1. Fr2RuF6 (space group P-3m1, No. 164): r2SCAN shifted to the HSE06 gap RI (long-wavelength limit) 1.62, electronic contribution to the dielectric constant 2.62, RI at 589 nm 1.64, birefringence in the long-wavelength limit 0.024, double refraction for 589 nm light 0.033, direct absorption onset at α = 1 μm⁻¹ 2.53 eV
2. Cs<sub>4</sub>TlBr<sub>5</sub> (space group I4, tetragonal): r2SCAN+rVV10 shifted to the HSE06 gap RI (long-wavelength limit) 1.72, electronic contribution to the dielectric constant 2.96, RI at 589 nm 1.76, birefringence in the long-wavelength limit 0.001, double refraction for 589 nm light 0.003, ν<sub>d</sub> 26
3. K<sub>2</sub>Hg<sub>3</sub>Ge<sub>2</sub>S<sub>8</sub> (space group C2, monoclinic): r2SCAN+rVV10 shifted to the HSE06 gap RI (long-wavelength limit) 2.29, electronic contribution to the dielectric constant 5.26, RI at 589 nm 2.42, birefringence in the long-wavelength limit 0.269, double refraction for 589 nm light 0.305, direct absorption onset at α = 1 μm⁻¹ 3.24 eV
4. Tl<sub>2</sub>Ca<sub>3</sub>O<sub>6</sub> (space group Pbam, orthorhombic): r2SCAN shifted to the HSE06 gap RI (long-wavelength limit) 2.18, electronic contribution to the dielectric constant 4.74, RI at 589 nm 2.33, birefringence in the long-wavelength limit 0.070, double refraction for 589 nm light 0.117, direct absorption onset at α = 1 μm⁻¹ 2.47 eV
5. AsO<sub>2</sub> (space group P2<sub>1</sub>/m, monoclinic): r2SCAN+rVV10 shifted to the HSE06 gap RI (long-wavelength limit) 1.93, electronic contribution to the dielectric constant 3.71, RI at 589 nm 1.97, birefringence in the long-wavelength limit 0.251, double refraction for 589 nm light 0.287, ν<sub>d</sub> 29
6. C<sub>3</sub>H<sub>8</sub>NO<sub>5</sub>P (space group P2<sub>1</sub>/c, monoclinic): r2SCAN+rVV10 shifted to the HSE06 gap RI (long-wavelength limit) 1.57, electronic contribution to the dielectric constant 2.47, RI at 589 nm 1.58, birefringence in the long-wavelength limit 0.023, double refraction for 589 nm light 0.026, ν<sub>d</sub> 74
7. La<sub>2</sub>TiVS<sub>6</sub> (space group P2<sub>1</sub>/c, monoclinic): r2SCAN shifted to the HSE06 gap RI (long-wavelength limit) 3.22, electronic contribution to the dielectric constant 10.4, RI at 589 nm 1.73, birefringence in the long-wavelength limit 0.190, double refraction for 589 nm light 1.183, direct absorption onset at α = 1 μm⁻¹ 1.37 eV
8. Na<sub>2</sub>NiBr<sub>4</sub> (space group Cmmm, orthorhombic): r2SCAN+U+rVV10 shifted to the HSE06 gap RI (long-wavelength limit) 1.79, electronic contribution to the dielectric constant 3.20, RI at 589 nm 1.83, birefringence in the long-wavelength limit 0.040, double refraction for 589 nm light 0.049, ν<sub>d</sub> 25